Task: estimate the harmonic transition-state theory on r2SCAN+rVV10//rev-vdW-DF2 result for the surface reaction SiH₃Cl_ad → SiH₂Cl_ad + H_ad on Si-terminated NiSi₂(111) in the presence of 15.6 coadsorbed Ni per nm² (simulation cell of 1.15 nm² in the surface plane) (remark: the same calculation in rev-vdW-DF2 missed its lab check on clean surfaces' barriers).
Answer: log10 of the forward rate constant in s⁻¹ (200 °C) 11.8, log10 of the forward rate constant in s⁻¹ (300 °C) 12.1, log10 of the forward rate constant in s⁻¹ (400 °C) 12.2, log10 of the backward rate constant in s⁻¹ (300 °C, per site at unit coverages) 10.2 and log10 of the reaction probability per collision from the gas (300 °C) 0.0

Q: What does B3LYP-D4/C-PCM give for SiH(SiH₃)₂-Br + H2O (aqueous Si-Br cleavage assisted by HF, cluster model of halogen-etched Si) (3 additional explicit H₂O, etchant at 1 mol L⁻¹, associative reaction path) (remark: this method missed its lab check; counts from a minimum that may not be reached; rough, as its top isn't a saddle)?
A: The Gibbs energy rise at 25 °C (between the two points that set ωB97M-V's barrier) is 25.4 kJ/mol.

Q: What does DD-r2SCAN give for the Mg-H pair (Mg_Hf–Hᵢ) in monoclinic HfO₂ (P2₁/c) (overall spin moment 1 μB when the defect charge is -2, 0 μB when it is -3, metastable arrangement when it is -2) (remark: one charge is never the lowest (negative U); the pair isn't bound at some charges; one vibration describes it poorly; the carrier changes its orbital on the way; from an extrapolated curve; such barriers missed their lab check, and real ones can be far lower)?
A: The classical capture barrier from the configuration-coordinate curves (electron capture at charge -2) is 0.14 eV.

Q: What does LC-ωPBE-D3(BJ)/SMD//B3LYP-D4 with no outer waters and a literature proton hydration energy give for the deprotonation of aqueous [Cr(NH₂OH)(H₂O)₅]³⁺ to give [Cr(NH₂OH)(OH)(H₂O)₄]²⁺ and H⁺ (ligand, in any protonation state: hydroxylamine) (remark: the same calculation in ωB97M-V/SMD missed its lab check; the method's mean absolute error on like measurements is 4.1 log units)?
A: The pKa at 25 °C is -2.2.

Task: estimate the HSE06 ΔSCF on r2SCAN+rVV10 geometries result for an Al atom (bonded to 3 Cl, and to 2 O of the surface) of intact adsorbed AlCl3 on pristine am-Al₂O₃ surface (surface coverage 0.90 nm⁻²) (remark: its lab check passed, but had no case like this; one small patch, and a learned potential made the glass; partly dissociated, with a bond stretched by over 18%; its calibration, in a metal, may not carry over; a bond of the surface opens).
Answer: core-level Al 2p3/2 binding energy (from the vacuum level of the adsorbate-free surface, calibrated to one measured line) 81.15 eV

Q: What does r2SCAN give for an ordered alloy with Mn substituting for 1 of 8 Ga atoms in GaAs (F4̄3m) (cell formula Ga₇MnAs₈, SG F4̄3m, charge 0, tensile axis [111], other σij = 0)?
A: The transverse strain (perpendicular to the load and to [1-10], at 15% tensile strain) is -2.2 %, the transverse strain (perpendicular to the load and to [1-10], at 16.6% tensile strain) is -2.3 %, the transverse strain (perpendicular to the load and to [1-10], at 17.5% tensile strain) is -2.2 %, the transverse strain (perpendicular to the load and to [1-10], at 18.8% tensile strain) is -2.2 % and the transverse strain (perpendicular to the load and to [1-10], at 20% tensile strain) is -2.2 %.

Q: What does r2SCAN give for interstitial P in Ni2Si (Pnma) (most stable site, P takes a site of Si and pushes that atom out, P next to 9 Ni, host Ni/Si displaced off the lattice sites) (remark: rough, from a coarse k-mesh)?
A: The relaxation volume is 16.6 Å³.

Q: What does r2SCAN on HSE06 geometries give for the N-Na pair (N_O–Na_Mg) in MgO (Fm3̄m) (charge -1, spin 1/2, about C4v symmetry, nucleus: O with 6 Mg at 2.08 to 2.13 Å, 3.01 Å from the atom with the most spin, mean of 4 alike) (remark: in a test radical the isotropic part was over 25% off the all-electron value)?
A: The isotropic ¹⁷O hyperfine coupling a is 2.05 MHz and the axial ¹⁷O hyperfine coupling b (A∥ = a + 2b) is -0.14 MHz.

Task: estimate the HSE06 result for a V_O–H complex near the HfO₂/GaN(0001) interface (a-HfO₂/GaN(0001) Ga-face, interface 1, 0.8 Å into the a-HfO₂) (remark: one site in one model; the passivant doesn't stay bonded at the defect; includes a wider rearrangement of the stack; this method missed its lab check).
Answer: transition level above valence band of GaN (+3/+1) 1.48 eV

Q: What does PBEsol give for Zn_6/SiO₂(101) (α-cristobalite, 2.4 OSiMe3 nm⁻², 2.4 OH nm⁻²) (lowest-energy geometry found, no chemical reaction with the support) (remark: the same calculation in r2SCAN+rVV10 missed its lab check; may include a change of the surface itself; an atom lies within the surface)?
A: The energy per atom relative to the bulk metal is 1.16 eV, the binding energy per atom against free atoms (positive if bound) is 0.43 eV, the energy to split into adsorbed clusters of 4 and 2 atoms is 0.61 eV and the energy to split into adsorbed clusters of 3 and 3 atoms is 1.04 eV.

Task: estimate the PBEsol result for a CuInP2S6-type monolayer of CuGaP2S6 in its polar form (the polar form is taken with its dipole pointing up, in an applied vertical field D/ε0, positive upward, atoms held fixed) (remark: not checked against measurements).
Answer: out-of-plane electronic polarizability per area over ε0 (slope of the potential step against the field) 5.11 Å

Q: What does r2SCAN give for Sb on Si's site in TiSi (Pnma)?
A: The Bader charge of Sb is -1.16 e, the magnetic moment of Sb is 0 μB, the relaxation volume is 10.5 Å³, the shortest Sb-Si distance is 2.59 Å and the shortest Sb-Ti distance is 2.62 Å.

Q: What does HSE06 ΔSCF on r2SCAN+rVV10 geometries give for a C atom (in C5H7O2; bonded to O and 2 C; one of 2 alike) of reacted acetylacetone (enol) (split into C5H7O2 (on Ga) and H (on O)) on hydroxylated (010) surface of β-Ga₂O₃ with OH densities of 5.8 nm⁻² (terminal) and 5.8 nm⁻² (bridging) (surface coverage 0.73 nm⁻²) (remark: its lab check passed, but had no case like this; other products may be lower)?
A: The core-level C 1s binding energy (from the vacuum level of the adsorbate-free surface, calibrated to one measured line) is 292.35 eV.

Task: estimate the r2SCAN+rVV10 result for the reaction Hf* + 4 F* + 2 HNMe2(g) → Hf vacancy + HfF2(NMe2)2(g) + 2 HF(g) at a top Hf atom (originally bonded to 6 F) on HfOF₂ in the amorphous phase (lateral cell area of 1.39 nm²) (remark: this method missed its lab check on which materials etch; one site of one small amorphous model).
Answer: overall reaction energy per atom removed 5.21 eV

Task: estimate the r2SCAN result for a Ga atom (bonded to 5 O; 2.73 Å from the defect) at interstitial H (charge +1; as a hydroxyl; nearest metals Ga at 2.4 Å, Zn at 2.5 Å, Zn at 2.5 Å, Zn at 2.7 Å and Zn at 2.7 Å) in amorphous Ga-Zn oxide (Ga:Zn = 1:2) (remark: not checked against measurements; a learned potential made the glass; includes a lasting rearrangement of the glass; without the cell's charged background, about 0.2 eV higher per unit of positive charge; with the core hole its sign may differ).
Answer: initial-state Ga 1s binding-energy shift (relative to its element's mean in the defect-free film) -0.07 eV and initial-state Ga 1s binding-energy shift (relative to the same atom without the defect) 0.02 eV

Task: estimate the ωB97M-V/C-PCM//B3LYP-D4 result for the reaction of the OH⁻ anion with InF₂(H₂O)–OIn(OH)₂(H₂O) (model compound for In₂O₃) that cleaves the In–O linkage in water (1 M etchant, +3 explicit H2O, hydrolytic cleavage) (remark: this method missed its lab check; includes the metal's uptake of water; the metal may hold too few waters; forms with a further bridge, which can be much lower, were left out).
Answer: Gibbs energy of the product complex relative to the separated reactants (25 °C) -110.2 kJ/mol

Q: What does PBEsol give for diffusion of the Ti vacancy along the coincidence interface of C54 TiSi2(001) with N-terminated wurtzite AlN(000-1) (matched at 4:9 surface cells, rotated by 0.1°, AlN strained by 2.5% and 1.9%, with a the shortest axis and c the longest) (remark: the same calculation in r2SCAN missed its lab check; an idealized interface)?
A: The migration barrier (along [110]) is 1.52 eV, the migration barrier (in the plane, perpendicular to [110]) is 1.52 eV, the migration barrier in the easiest direction minus the bulk's is -2.32 eV and the migration barrier in the easiest direction minus the bulk's, plus the segregation energy is -4.26 eV.

Task: estimate the TASK result for carbon substituting for oxygen together with added hydrogen near the amorphous SiO₂/amorphous InGaZnO₄ interface (at a depth of 2.2 Å in amorphous InGaZnO₄ from interface 2) (remark: one site in one model; the glass itself may hold the carrier; the passivant doesn't stay bonded at the defect; includes a wider rearrangement of the stack; an unsure charge correction; the same calculation in HSE06 missed its lab check).
Answer: transition level above valence band of amorphous InGaZnO4 (+7/-1) 1.99 eV

Task: estimate the HSE06 result for V_O in amorphous In-W-Zn-O (In:W:Zn = 3:1:2 at. ratio) (remark: a learned potential made the glass; not checked against measurements; the RPA puts such levels lower in energy; single trapped electrons weren't searched, and may be lower in hybrids; some of its traps are shallow in r2SCAN, and may ionise in a larger cell; at some sites another trap is over 1 eV lower).
Answer: standard deviation over sites of the transition level (+2/0) 0.37 eV and standard deviation over sites of the transition level (+2/0, after any downhill hop at each charge) 0.27 eV

Task: estimate the PBEsol on r2SCAN geometries result for Ir migration by the interstitial mechanism in NiSi (Pnma) (axes b < a < c) (remark: not checked against measurements).
Answer: migration barrier (along [010]) 3.11 eV, upper bound on the migration barrier (within the (001) plane) 3.52 eV, upper bound on the migration barrier (in all three dimensions) 3.52 eV, solution energy at the highest saddle (against bulk Ir) 3.55 eV, energy of the true interstitial above the lowest form, where it takes a host atom's site 2.11 eV and migration barrier as a true interstitial, never resting on a host atom's site 1.52 eV

Task: estimate the r2SCAN+rVV10 result for In on free-standing pristine graphene under +4% biaxial strain (tensile) (at its landing site).
Answer: Bader charge of In 0.71 e and shortest In-C distance 2.81 Å

Q: What does HSE06-D3(BJ) on r2SCAN+rVV10 geometries give for a PtSe₂ monolayer on a polar single-layer CuGaP₂Se₆ substrate (√3×√3 on 1×1 coincidence cells with 30° rotation, polar layer strained, dipole flipped from away from PtSe₂ to toward it) (remark: not checked against measurements; probably too large, from the D3 term)?
A: The change in energy is -3.80 meV/Å².

Q: What does PBEsol on HSE06 geometries give for Au on the Si site (Au_Si) in 3C-SiC (F4̄3m) (3C polytype, charge -1, spin 1, about C3v symmetry, nucleus: Si with 4 C at 1.85 to 1.90 Å, 3.09 Å from the atom with the most spin, mean of 6 alike) (remark: the ground state is unsure)?
A: The net spin on the atom (in its Voronoi cell) is 0.021 electrons.

Q: What does r2SCAN give for a Ga atom (bonded to 4 O; 3.98 Å from the defect) at an O vacancy (charge 0; the missing O was bonded to 1 In and 2 Ga; nearest metals Ga at 1.5 Å, In at 1.9 Å, Ga at 2.4 Å, Ga at 3.3 Å and Ga at 3.7 Å) in amorphous InGaZnO_x (In/Ga/Zn molar ratio 2/3/1) (remark: such values missed their lab check; a learned potential made the glass)?
A: The quadrupole coupling C_Q of ⁷¹Ga is 27.3 MHz and the field-gradient asymmetry η is 0.40.